Simulation summary

Q: What does r2SCAN+D3(BJ) give for Ga2Te5 (space group C2/m, No. 12)?
A: The formation enthalpy is -0.3 eV atom⁻¹.